DFT results

| Crystal | Case | Theory | Remark | Result |
|---|---|---|---|---|
| first intermediate in the aqueous cleavage of the Si-N bond of Si(NH2)3-NHCH3 (a cluster model of SiCN) by acid hydrolysis with H3O⁺ | 3 further explicit waters, etchant at 1 mol/L, associative path; at this point: adduct | B3LYP-D4/C-PCM | - | length of the Si–N bond to the leaving group 1.970 Å; Si–O distance to the incoming group 1.946 Å; angle subtended at the central atom by the added group and the leaving group 179 deg |
| second intermediate in the H$_{3}$PO$_{4}$-assisted hydrolysis of the Si–N bond of Si(NH$_{2}$)$_{2}$(OH)-NH$_{2}$ (silicon nitride cluster model) in aqueous solution | 3 further explicit waters, etchant at 1 mol/L, associative path; at this point: adduct | B3LYP-D4/C-PCM | - | length of the Si–N bond to the leaving group 1.940 Å |
| second transition state for cleavage of the Si-N bond in the silicon nitride cluster model Si(NH$_{2}$)$_{3}$-N(SiH$_{3}$)$_{2}$ by aqueous H$_{2}$F$_{3}$⁻ | 3 further explicit waters, etchant at 1 mol/L, associative path; at this point: H transfer | B3LYP-D4/C-PCM | - | length of the Si–N bond to the leaving group 1.841 Å; magnitude of the imaginary wavenumber 445 cm-1 |
| first transition state in the aqueous cleavage of the Si-N bond of Si(NH2)3-NHSiF3 (a cluster model of silicon nitride) by HF with H3O⁺ | 3 further explicit waters, etchant at 1 mol/L, its parts already together, associative path; at this point: Si-O forms and H transfer | B3LYP-D4/C-PCM | - | length of the Si–N bond to the leaving group 1.747 Å; magnitude of the imaginary wavenumber 84 cm-1; silicon–oxygen separation along the forming bond 2.479 Å; angle between the forming bond and the leaving-group bond 176 deg |
| fourth intermediate in the aqueous cleavage of the Si-N bond of Si(NH2)3-NH2 (a cluster model of silicon nitride) by H3PO4 with H3O⁺ | 3 further explicit waters, etchant at 1 mol/L, its parts already together, associative path; at this point: adduct | B3LYP-D4/C-PCM | - | length of the Si–N bond to the leaving group 1.944 Å |
| fifth transition state in the aqueous cleavage of the Si-N bond of Si(NHSiH3)2F-NHSiH3 (a cluster model of silicon nitride) by HF with HCl | 3 further explicit waters, etchant at 1 mol/L, its parts already together, associative path; at this point: 2 H transfers | B3LYP-D4/C-PCM | - | length of the Si–N bond to the leaving group 1.970 Å; magnitude of the imaginary wavenumber 686 cm-1 |
| gas-phase reaction MoOF4 + cyclo[NHSiH2NHSiH2] → MoO(NHSiH2NHSiH2F)F3 | second reactant: a molecular model of a silazane ring of two Si; surface modeled: silicon nitride | ωB97X-D3(BJ) | a structure keeps a stray imaginary mode | Si–N interatomic distance for the bond undergoing reaction in the second reactant 1.73 Å; Mayer bond order in reactant 2 of the Si–N bond involved in the reaction 1.05; q(Si) (Hirshfeld, reacting atom of reactant 2) 0.42 e |
| intermediate of the gas-phase reaction HN(CH3)2 + Si(OH)3(Si(OH)3) → SiH(OH)3 + Si(OH)3(N(CH3)2) | singlet, whose only reacting bonds are the old H-N and the new Si-N; second reactant: a molecular model of an oxygen vacancy, which is an Si-Si bond; surface modeled: silica | ωB97X-D3(BJ) | - | Si–N separation for the bond created by the reaction 1.83 Å; Mayer bond order of the Si–N bond formed in the reaction 0.81 |